{"formula": "Cu", "sg": "Fm-3m", "case": "(110) surface, 5.1 Å film", "xc": "r²SCAN", "remark": "doubtful: it includes the strain energy of another functional's geometry", "surface energy [J/m²]": 1.80, "experimental value": "Cu (Fm-3m): mean surface energy = 1.65 J/m²"}
{"formula": "trigonal SnPt₂Se₆", "sg": "P-3m1", "xc": "PBE+D3(BJ)", "remark": "doubtful: it relaxed to a cell whose proportions differ from the given one's by over 8%", "density of states within about 0.4 eV of the Fermi level [states/eV per atom]": 0.214}
{"formula": "trigonal CO₂", "sg": "P3₁21", "case": "(0001) surface plane, slab thickness = 6.1 Å", "xc": "GGA-PBE", "electron affinity [eV]": 4.22}
{"formula": "In2TeSe", "sg": "R3m", "case": "sheet, 1 layer", "xc": "HSE", "remark": "doubtful", "ionization potential [eV]": 6.07}
{"formula": "hexagonal CsMgCl3", "sg": "P63/mmc", "case": "(11-20) surface, 11.2 Å film", "xc": "GGA-PBE", "mean distance to the nearest neighbour [Å]": 2.701, "distance between the film's outermost nuclei [Å]": 10.71, "shortest distance between two atoms [Å]": 2.450}
{"formula": "cubic AlAg₃", "sg": "Pm-3m", "case": "V_{Al}⁰ defect, 32-atom supercell, Al-rich conditions", "xc": "PET-OMat-S (machine-learned potential)", "formation energy [eV]": 0.75}
{"formula": "Ge2SiC", "sg": "P-4m2", "case": "neutral Ge-on-Si antisite, 32-atom cell, from the pure elements", "xc": "PET-MAD-S 1.6 (machine-learned potential)", "formation energy [eV]": 0.10}
{"formula": "wurtzite ZnSe", "case": "V_{Zn}⁰ defect, 36-atom supercell, Se-rich conditions", "xc": "GGA-PBEsol", "formation energy [eV]": 1.81}